DFT results

At the DFT-r2SCAN level, the (001) orthorhombic Re2O7 surface in P212121 shows an ionization potential (IP) of 9.16 eV. At the DFT-r2SCAN level, triclinic Pb4In2Sr in P-1 shows a bulk modulus B0 of 37 GPa. At the r2SCAN+rVV10 level, the (010) orthorhombic GaScS3 surface in Cmc21 shows an ionization potential (IP) of 6.90 eV. At the r2SCAN+rVV10 level, tetragonal BiScTh in I4/mmm shows a mean atomic volume of 28.4 Å3/atom. According to DFT-r2SCAN, cubic Ga3Y12O5 in Ia-3d has an E_f of -1.75 eV per atom. According to DFT-r2SCAN, the (110) surface of Os2ZrSi in Fm-3m has a surface formation energy of 2.19 J m-2. According to DFT-r2SCAN, the (001) scheelite-type VYO4 surface has a surface formation energy of 0.84 J m-2. At the DFT-r2SCAN level, the (10-11) surface of RbK2Pt8 in P63/mmc shows a surface formation energy of 1.09 J m-2. According to DFT-r2SCAN, Ca3WO6 in R-3 has a magnetic moment per atom of 0.00 μB per atom. At the DFT-r2SCAN level, cubic Pt21Ni3Tm8 in Fm-3m shows a shear elastic modulus of 83 GPa and a Young's modulus E of 217 GPa. At the G₀W₀@r2SCAN level, Li6Ba8Mg2NF23 in Imm2 shows a quasi-particle gap from single-shot GW of 4.75 eV. According to DFT-HSE06, triclinic WV7Lu3SiO24 in P1 (remark: the magnetic order is undecided) has a largest site-resolved magnetic moment of 0.74 Bohr magnetons, a μ_0M_s of 0.17 T and an energy of the lowest non-ferromagnetic order relative to the ferromagnetic state of 0.0 meV per magnetic atom. At the DFT-r2SCAN level, Ag2BeSnS4 in I-4 shows a mean atomic volume of 21.2 Å3/atom. When LiGaSe2 (Pna21) is measured, the band gap is 3.34 eV (single crystal, 298 K). At the r2SCAN+rVV10 level, LiGaSe2 in P-4m2 shows a calculated band gap Eg of 1.82 eV. According to the study of adsorption in HSE06+D4 (starting from r2SCAN+rVV10's structures), the (011) triclinic Hf2Ag5F13 surface in P-1 has a HSE06-D4 adsorption energy of CO of -0.81 eV. According to DFT-r2SCAN, the (114) surface of Be2SnSiAs4 in I-4 (remark: may be polar) has a surface formation energy of 0.98 J m-2.